| Formula | Symmetry | System | Functional | Remark | Result |
|---|---|---|---|---|---|
| TiSiO4 | No. 216 | (001)-plane biaxial strain: +1.5%, cell clamped out of plane | PBE | - | softest optical mode frequency at q = 0 (negative if unstable) 102.6 1/cm; one-third of the trace of the high-frequency dielectric tensor 2.624; n_avg (long-wavelength limit, mean over directions) 1.620; refractive index difference n_e − n_o -0.009 |
| zircon-type ScPO4 | No. 141 | +1.5% [110] uniaxial strain, lateral dimensions fixed | r²SCAN | doubtful | electron effective mass m* 2.75 m₀ |